amorphous Si3N4 with 4.3 NH2 and 4.3 NH per nm², reaction RuCpEt(CO)2 → RuC9H10O2* (in which the surface's Si-N bond parts; RuCpEt(CO)2 = dicarbonyl(cyclopentadienyl)(ethyl)ruthenium), 1.16 nm² cell, gas at 10 Pa
functional: transition-state theory on ωB97M-V//r2SCAN+rVV10
remark: r2SCAN+rVV10 missed its lab check on sticking probabilities; its edge-sharing tetrahedra may be unusually reactive; one patch of a glass that a learned potential made; the product can fall back, so it assumes a further step that takes 1 s; the slab has a lower form
log10 of the site-normalized net reaction rate in s⁻¹ at 150 °C, with competing channels neglected: -8.6
log10 of the site-normalized net reaction rate in s⁻¹ at 250 °C, with competing channels neglected: -8.3
log10 of the site-normalized net reaction rate in s⁻¹ at 350 °C, with competing channels neglected: -9.3
log10 of the site-normalized net reaction rate in s⁻¹ at 450 °C, with competing channels neglected: -10.2

amorphous SiO$_{2}$ with 4.1 OH/nm², reaction O-H* + HfCp(NMe2)3 → O-Hf(C5H5)(NMe2)2* + HNMe2 (HfCp(NMe2)3 = (cyclopentadienyl)tris(dimethylamido)hafnium) at a full inhibitor layer of bis(dimethylamino)dimethylsilane (bound by SiMe2(NMe2)2 + H* → SiC4H12N* + C2H7N; 2.1 per nm²), less one molecule per cell,, 1.45 nm² cell, gas at 10 Pa
functional: transition-state theory on ωB97M-V//r2SCAN+rVV10
remark: not checked against measurements; one patch of a glass that a learned potential made; the reference layer relaxed to a lower form; the slab has a lower form; with estimated vibrations
log10 of the site-normalized net reaction rate in s⁻¹ at 150 °C, with competing channels neglected: 4.1
log10 of the site-normalized net reaction rate in s⁻¹ at 250 °C, with competing channels neglected: 4.0
log10 of the site-normalized net reaction rate in s⁻¹ at 350 °C, with competing channels neglected: 3.3

clean W(110) surface, reaction Hf(MeCp)2Me(OMe) → C14H19HfO* + H* (by C-H scission; Hf(MeCp)2Me(OMe) = methoxo(methyl)bis(methylcyclopentadienyl)hafnium) at a full inhibitor layer of butylphosphonic acid (bound by BuPO3H2 → PC4H10O3* + ½ H2; 5.4 per nm²), less one molecule per cell,, 1.48 nm² cell, gas at 10 Pa
functional: transition-state theory on rev-vdW-DF2//r2SCAN+rVV10
remark: not checked against measurements; from a constrained structure, not a true saddle; the final products' energy is unknown; the reference layer relaxed to a lower form; with estimated vibrations
log10 of the site-normalized net reaction rate in s⁻¹ at 150 °C, with competing channels neglected: -52.7
log10 of the site-normalized net reaction rate in s⁻¹ at 250 °C, with competing channels neglected: -43.4
log10 of the site-normalized net reaction rate in s⁻¹ at 350 °C, with competing channels neglected: -37.1

clean Ru(0001) surface, reaction Hf(NMe2)4 → Hf(NMe2)3* + NMe2* (Hf(NMe2)4 = tetrakis(dimethylamido)hafnium) at a full inhibitor layer of hexafluoroacetylacetone (enol) (bound by Hhfac → C5HO2F6* + ½ H2; 2.5 per nm²), 1.57 nm² cell, gas at 10 Pa
functional: transition-state theory on optB88-vdW//r2SCAN+rVV10
remark: not checked against measurements; an unconfirmed saddle; the inhibitors move aside, over an unknown barrier; the product can fall back, so it assumes a further step that takes 1 s; with estimated vibrations
log10 of the site-normalized net reaction rate in s⁻¹ at 150 °C, with competing channels neglected: -17.8
log10 of the site-normalized net reaction rate in s⁻¹ at 250 °C, with competing channels neglected: -17.7
log10 of the site-normalized net reaction rate in s⁻¹ at 350 °C, with competing channels neglected: -18.0